DFT-PBEsol gives diffusion of the interstitial C along the Σ3 (112)[1-10] symmetric tilt grain boundary in CsCl-type NiAl (remark: not checked against measurements) a segregation energy from the same defect in bulk NiAl (negative if bound) of -1.15 eV.